First-principles data

| crystal | symmetry | functional | remark | ΔE$_{f}$ [eV/atom] |
|---|---|---|---|---|
| Pb$_{2}$ZnHgTe$_{4}$ | P2/m, No. 10 | GAM | doubtful: it includes the strain energy of another functional's geometry | 0.01 |
| Sn$_{3}$CdO$_{4}$ | Amm2, No. 38 | rVV10 | - | -1.30 |
| PtPd$_{3}$Te$_{2}$Se$_{6}$ | P1, No. 1 | PET-OMAD-S (machine-learned potential) | - | -0.35 |
| HfFeH | Pmma, No. 51 | SOGGA | doubtful: it includes the strain energy of another functional's geometry | -0.38 |
| NiTa2Ge2 | C2/m | MACE-MPA-0 (machine-learned potential) | - | -0.30 |
| RuCo$_{2}$Ni$_{2}$Si$_{10}$ | R3m, No. 160 | MACE-MPA-0 (machine-learned potential) | - | -0.41 |
| Ni$_{3}$Au$_{2}$CuSn$_{2}$ | Pm, No. 6 | vdW-DF-cx | doubtful: it includes the strain energy of another functional's geometry | -0.08 |
| Li$_{2}$Ta$_{2}$SeS$_{3}$ | P3m1, No. 156 | MACE-MPA-0 (machine-learned potential) | - | -1.20 |